DFT results

Compound	Space group	Method	Remark	Alloy formation enthalpy from the I4/mmm parent compounds Rb$_{2}$RuO$_{2}$Cl$_{4}$ and K$_{2}$RuO$_{2}$Cl$_{4}$ [meV per atom]
KRbRuO2Cl4	I-4m2	MACE-MPA-0 (machine-learned potential)	doubtful: the cell and its end members may not have kept one structure	2.993